Simulation summary

| compound | symmetry | theory | remark | energy of mixing from W2MoO9 and Te2MoO9 in the P-3m1 structure [meV/atom] |
|---|---|---|---|---|
| WTeMoO9 | P3m1 | PET-OMat-S (machine-learned potential) | doubtful: the cell and its end members may not have kept one structure | -14.53 |